DFT results

At the TASK level, oxygen-vacancy–nitrogen complex near the interface of an amorphous Al$_2$O$_3$ film on amorphous InGaZn$_4$O$_7$ (in the amorphous InGaZn$_4$O$_7$, 1.0 Å away from interface 1) (remark: one site in one model; one charge is only metastable; the glass itself may hold the carrier; includes a wider rearrangement of the stack; the same calculation in HSE06 missed its lab check) shows an E$_t$ − E$_v$ (+1/0), a-InGaZn$_4$O$_7$ of -0.33 eV.